Calculated properties

## Sr3YScAs4 (Pnma)
r2SCAN meta-GGA results
net spin moment: 0.00 μ_B/atom

## SrFe2SiO5 (P4/nmm)
r²SCAN+U results
net spin moment: 0.00 μ_B/atom

## V4Si (P42/m)
r2SCAN meta-GGA results
remark: the magnetic order is undecided
net spin moment: 0.05 μ_B/atom

## Nb2NiAl3 (P63/mmc)
r2SCAN meta-GGA results
net spin moment: 0.00 μ_B/atom

## Lu3CuO6 (P-1)
r²SCAN+U results
net spin moment: 0.00 μ_B/atom

## Sc6Ge (Amm2)
r2SCAN meta-GGA results
remark: the magnetic order is undecided
net spin moment: 0.00 μ_B/atom

## Mg6Bi3Sb (R-3)
r2SCAN meta-GGA results
net spin moment: 0.00 μ_B/atom

## Ba2MgIrO6 (P-3m1)
r2SCAN meta-GGA results
remark: the magnetic order is undecided
net spin moment: 0.00 μ_B/atom